ωB97M-V//ωB97X-D3(BJ) predicts that the metathesis reaction GeCl4 + SiH3N(CH3)2 → GeCl3N(CH3)2 + SiH3Cl in the gas phase (remark: not checked against measurements) has a reaction enthalpy at 298 K of -11.5 kJ/mol, a Gibbs energy of reaction at 100 °C and 1 bar of -11.6 kJ/mol, a Gibbs energy of reaction at 200 °C and 1 bar of -11.1 kJ/mol, a Gibbs energy of reaction at 300 °C and 1 bar of -10.7 kJ/mol and a Gibbs energy of reaction at 400 °C and 1 bar of -10.1 kJ/mol.
PBE0-D3(BJ) predicts that the gas-phase reaction Si(nBu)Cl3 → SiHCl3 + C4H8 (C4H8: 1-butene) (remark: not checked against measurements) has a reaction enthalpy at 298 K of 151.9 kJ/mol and a reaction entropy at 298 K and 1 bar of 167 J/(mol K).
r2SCAN-D4//ωB97X-D3(BJ) predicts that the metathesis reaction MoO2Br2 + Al(CH3)3 → MoO2(CH3)Br + Al(CH3)2Br in the gas phase (remark: not checked against measurements) has a reaction enthalpy at 298 K of -41.4 kJ/mol.
CCSD(T)//ωB97X-D3(BJ) gives the insertion channel of the gas-phase SiH2 + MoO2F2 reaction leading to MoO2(SiH2F)F (remark: the same calculation in ωB97M-V missed its lab check on transition metals' reaction enthalpies; a species has a lower, rearranged form) a reaction enthalpy at 298 K of -237.0 kJ/mol.
PBE0-D3(BJ)//ωB97X-D3(BJ) (ωB97X-V for some structures) predicts that the gas-phase oxidative addition Ru(cymene) + HI → RuH(cymene)I (cymene: p-cymene) (remark: the same calculation in ωB97M-V missed its lab check on transition metals' reaction enthalpies) has a reaction enthalpy at 298 K of -279.2 kJ/mol.
PBE0-D3(BJ)//ωB97X-D3(BJ) gives the gas-phase protolysis GeH4 + HCl → GeH3Cl + H2 a reaction enthalpy at 298 K of -52.8 kJ/mol.
PBE0-D3(BJ)//ωB97X-D3(BJ) gives the gas-phase reaction MoOCl4 + SiF(OSiH3)3 → MoOCl3F + SiCl(OSiH3)3 (second reactant: a molecular model of a fluoride; surface modeled: silica) (remark: not checked against measurements) a reaction enthalpy at 298 K of 38.7 kJ/mol.
CCSD(T)//PBE0-D3(BJ) predicts that the gas-phase reaction Pb(NEtMe)2 → Pb(NHMe)(NEtMe) + C2H4 (remark: not checked against measurements) has a reaction enthalpy at 298 K of 72.0 kJ/mol.